Simulation summary

Within transition-state theory on HSE06-D3(BJ)//r²SCAN+rVV10, the etch step (*Si)2(*SiF)Si• + CF4(g) → (*Si)2(*SiF)SiF + CF3(g) (the dangling bond taking F from CF4) on Si(100)-(2×1) passivated with one F per dimer atom (two per dimer) (1.18 nm² surface cell) (remark: this method missed its lab check on barriers; semilocal DFT tends to lower or remove radicals' barriers) is found to have a log10 of the pseudo-first-order rate constant in s⁻¹ per free site, from the gas at 1 Torr and 25 °C of -18.8, a log10 of the pseudo-first-order rate constant in s⁻¹ per free site, from the gas at 1 Torr and 250 °C of -9.3, a log10 of the pseudo-first-order rate constant in s⁻¹ per free site, from the gas at 1 Torr and 600 °C of -4.0, a log10 of the surface reaction rate constant in s⁻¹ at 25 °C, from the adsorbed state of -10.7 and a log10 of the surface reaction rate constant in s⁻¹ at 250 °C, from the adsorbed state of -0.5.